Computed values

r2SCAN+rVV10 predicts that a film of Nb2B3(010) [Cmcm] on MgF2(100) [P42/mnm], lattice match 2 (remark: this method failed a lab check: work of separation) has a work of separation of 0.873 J/m².